Formula	Space group	Method	Result
Sc3P2Se	Immm	r2SCAN+SOC	atomic volume 19.3 Å³/atom
TiMoGe2Si2	C2	MACE-MPA-0 (machine-learned potential)	Hill shear modulus 107.2 GPa; aggregate Young's modulus Y (VRH) 262.4 GPa; Poisson's ratio (Hill) 0.223; polycrystalline longitudinal elastic wave velocity v_l 6.807 km/s; isotropic aggregate V_S 4.064 km/s; Debye temperature Θ_D from the average sound velocity 546.5 K
WRhAl	P3112	HSE06 hybrid DFT	theoretical band gap E_g 0.00 eV
Ti2WRu	Fm-3m	DFT (PBEsol)	DOS within ~0.2 eV of E_F 0.916 states/eV per atom; average v_F 4.973 10⁵ m/s; Hill shear modulus 68.73 GPa; aggregate Young's modulus Y (VRH) 186.5 GPa; elastic modulus C11 335.4 GPa; elastic modulus C12 158.3 GPa